{"formula": "TiGdNaO4", "sg": "Pbcm, no. 57", "xc": "DFT (r2SCAN)", "VB1–VB2 splitting in the spin channel of the VBM [eV]": 0.00}
{"formula": "C16H10ClN3O2Zn", "sg": "P21/m, no. 11", "xc": "r²SCAN+rVV10 shifted to the HSE06 gap", "n(0)": 1.91, "ε∞": 3.65, "refractive index at 589 nm": 1.99, "long-wavelength birefringence": 0.526, "birefringence (λ = 589 nm)": 0.628, "V-number": 14}
{"formula": "Hf2MnK2Se6", "sg": "C2/m, no. 12", "xc": "hybrid DFT (HSE06)", "calculated band gap [eV]": 2.04}
{"formula": "C3H12Li2N6O7S", "sg": "C2/c, no. 15", "xc": "r²SCAN+rVV10 shifted to the HSE06 gap", "n (λ = 589 nm, E nearly ⊥ ab)": 1.55, "refractive index at 589 nm for light polarized along b": 1.57, "refractive index n at 9° from [100] (λ = 589 nm)": 1.64}
{"formula": "SrAcCrO4", "sg": "I4mm", "xc": "hybrid DFT (HSE06)", "calculated band gap [eV]": 3.89}
{"formula": "MnMgLa2O6", "sg": "C2/m, no. 12", "xc": "r²SCAN+U", "elastic stiffness C11 [GPa]": 309, "elastic stiffness C12 [GPa]": 90.7, "elastic stiffness C13 [GPa]": 104, "elastic stiffness C22 [GPa]": 314, "elastic stiffness C23 [GPa]": 96.0, "elastic stiffness C33 [GPa]": 295}
{"formula": "ScY3La4Se8", "sg": "R-3m, no. 166", "xc": "r²SCAN+rVV10", "spectral position of the reflectivity minimum [nm]": 400, "R_min at the reflectivity dip [%]": 8}
{"formula": "La4Ir2Pt", "sg": "I-42d", "xc": "DFT (r2SCAN)", "mean atomic volume [Å3/atom]": 26.5}